DFT results

| compound | case | functional | remark | common logarithm of the net per-site reaction rate in s⁻¹ at 250 °C, competition from other reactions ignored | common logarithm of the net per-site reaction rate in s⁻¹ at 400 °C, competition from other reactions ignored | common logarithm of the net per-site reaction rate in s⁻¹ at 550 °C, competition from other reactions ignored |
|---|---|---|---|---|---|---|
| amorphous SiO2 with 4.1×10¹⁴ OH/cm² | reaction [C4H9O3P]H* + MoCl5 → [C4H9O3P]MoCl4* + HCl at a full inhibitor layer of butylphosphonic acid (bound by BuPO3H2 + OH* → PC4H10O3* + H2O; 3.4 per nm²), less one molecule per cell,, 1.45 nm² cell, gas at 10 Pa | transition-state theory on r2SCAN+rVV10 | not checked against measurements; a chelated product may be lower; no saddle was found; one patch of a glass that a learned potential made; the products lie above the transition state; the slab has a lower form; with estimated vibrations | 1.3 | 3.1 | 3.0 |